- InAlS3 in P63/mmc, -0.5% uniaxial strain along [11-20]: DFT (PBEsol) (remark: doubtful: the k-points may have missed a band edge, or a crossing of bands) theoretical band gap 1.1 eV